With DFT (r2SCAN), we obtain for tetragonal Co5Pt4 (I4/mmm) a sizes of spin moments (with spin-orbit coupling, Co) of 2.13 μB, a sizes of spin moments (with spin-orbit coupling, Pt) of 0.36 μB and a net spin moment (with spin-orbit coupling) of 11.42 μB per formula unit.